According to r²SCAN+SOC, intermetallic Mg6RhBi2 [P-62m] (remark: doubtful: it includes the strain energy of another functional's geometry) has an enthalpy of formation of -0.29 eV per atom.
According to GGA-PBEsol, Zr2InAl [P4/mmm] has an enthalpy of formation of -0.44 eV per atom.
According to MS2, Sn2Ge8Se3S3Te4 [Amm2] (remark: doubtful: it includes the strain energy of another functional's geometry) has an enthalpy of formation of -0.14 eV per atom.
According to GGA-PBEsol, MgScRuIrZn2 [P1] has an enthalpy of formation of -0.33 eV per atom.
According to optB88-vdW, cadmium pyrotantalate [C2/m] (remark: doubtful: it includes the strain energy of another functional's geometry) has an enthalpy of formation of -2.58 eV per atom.
According to GGA-PBEsol, intermetallic Sr3MgPd3 [Cmcm] has an enthalpy of formation of -0.56 eV per atom.
According to GGA-PBEsol, U2Ni3Al [P63/mmc] has an enthalpy of formation of -0.28 eV per atom.
According to r²SCAN+D3(BJ), a 2D slab of MgV2O2F8 [C2/m] (1 monolayer) has an enthalpy of formation of -3.08 eV per atom.
At the MACE-MPA-0 (machine-learned potential) level, Al2Ge2O7 [C2/c] shows an enthalpy of formation of -2.43 eV per atom.
At the vdW-DF level, intermetallic Mn3Fe3Co [R3m] (remark: not the ground state; doubtful: it includes the strain energy of another functional's geometry) shows an enthalpy of formation of 0.20 eV per atom.
At the GGA-PBEsol level, Mn2CoBi3S6 (manganese cobalt bismuth sulfide) [C2/m] shows an enthalpy of formation of -0.44 eV per atom.
According to PET-OMAD-S (machine-learned potential), Ba4PtP (barium platinum phosphide) [C2/c] has an enthalpy of formation of -0.62 eV per atom.
According to HSE, beta′-molybdic anhydride (remark: doubtful) has an enthalpy of formation of -1.88 eV per atom. In experiments on MoO3 (orthorhombic, Pnma), the formation enthalpy is -745 kJ/mol, or -1.93 eV/atom (298 K).
According to HSE, CaMgIn [Pnma] (remark: doubtful: it includes the strain energy of another functional's geometry) has an enthalpy of formation of -0.36 eV per atom.
At the WC level, MoW3Rh8 [Cm] (remark: doubtful: it includes the strain energy of another functional's geometry) shows an enthalpy of formation of -0.26 eV per atom.
At the HSE level, LaLu3Co2Sn5 [Cm] shows an enthalpy of formation of -0.50 eV per atom.
According to DFT-LDA, intermetallic HfPtNiZn [F-43m] has an enthalpy of formation of -0.66 eV per atom.
According to HSE, Cd5S2SeTe2 [Cm] has an enthalpy of formation of -0.68 eV per atom.
At the HSE level, CaBiSbO6 [P312] shows an enthalpy of formation of -1.65 eV per atom.
At the rVV10 level, Sn3Ge5S3Te5 [Pm] shows an enthalpy of formation of -0.26 eV per atom.
At the GGA-PBEsol level, ordered Hf0.5Zr1.5C [P-3m1] shows an enthalpy of formation of -0.66 eV per atom.
At the GGA-PBEsol level, FeCo3Ni2 [C2/m] shows an enthalpy of formation of 0.00 eV per atom.
According to PET-OMat-S (machine-learned potential), Ti4CrAlN2 (titanium chromium aluminum nitride) [P-6m2] has an enthalpy of formation of -0.99 eV per atom.
At the GGA-PBEsol level, GdScSb (gadolinium scandium antimonide) [P4/nmm] shows an enthalpy of formation of -0.91 eV per atom.